DFT results

* melt-quenched amorphous InGaZnO<sub>4</sub> (quench rate 3 K/ps), Zn atom (bonded to 4 O; 2.63 Å from the defect) at interstitial H (charge -1; as H on metal; nearest metals Ga at 1.6 Å, In at 2.1 Å, Zn at 2.6 Å, Zn at 3.2 Å and Zn at 3.3 Å): r2SCAN meta-GGA (remark: such values missed their lab check; a learned potential made the glass; usually not the lowest form at this charge; includes a lasting rearrangement of the glass) ⁶⁷Zn C_Q -22.7 MHz, asymmetry parameter of the nuclear quadrupole interaction 0.12